With HSE06+D3, we obtain for GaCl (gallium(I) chloride) in C2/m a calculated E_g of 1.24 eV.